Task: estimate the DFT (PBEsol) result for BaSn5 (space group P6/mmm).
Answer: E_f -0.27 eV per atom

Task: estimate the MACE-MPA-0 (machine-learned potential) result for Ni₂GeSi (space group #25) (remark: doubtful).
Answer: E_f -0.30 eV per atom

Q: What does DFT (PBEsol) give for Hf₃Be (space group #194)?
A: The E_f is 0.11 eV per atom.

Task: estimate the MACE-MPA-0 (machine-learned potential) result for LiGaGe (space group #186).
Answer: E_f -0.25 eV per atom